Computed values

crystal	space group	method	result
tetragonal ZnTi2GeS6	I41/amd, no. 141	r²SCAN+rVV10	formation enthalpy -1.1 eV atom⁻¹
tetragonal Mg3NbO5	I4mm, no. 107	r²SCAN	magnetic moment 0.0 μ_B/atom